DFT results

[PET-MAD-S 1.6 (machine-learned potential)] ordered Sc0.6Ga0.4N (C2/m, #12): atomic volume = 10.6 A^3/atom
[LDA] MgCd2ZnTe4 (R3m, #160): atomic volume = 31.4 A^3/atom